Computed values

PdAu2F8 [P2_1/c, monoclinic] / r²SCAN and HSE06 / static dielectric constant κ 4.3